Simulation summary

We ran r2SCAN+rVV10 on the reaction C6H6N* + H* → aniline at a full inhibitor layer of aniline (bound by aniline + OH* → C6H6N* + H2O; 2.3 per nm²) on hydroxylated m-ZrO2(-111) slab carrying 4.5 bridging OH per nm² (1.33 nm² cell) and found that its Bader atomic charge of the Zr atom taking part in the reaction, at the transition state is 2.65 e, its Bader atomic charge of the O atom taking part in the reaction, at the transition state is -1.30 e, its Bader atomic charge of the H atom taking part in the reaction, at the transition state is 0.58 e and its Bader atomic charge of the N atom taking part in the reaction, at the transition state is -1.27 e.